DFT results

LiCa2AlSi2 (space group Pmc21) | r2SCAN | bulk modulus B 54 GPa
CdAl$_{4}$As$_{4}$S(11$\bar{2}$3) slab (space group R3m) | r2SCAN (remark: may be polar) | specific surface energy 0.9 J m⁻²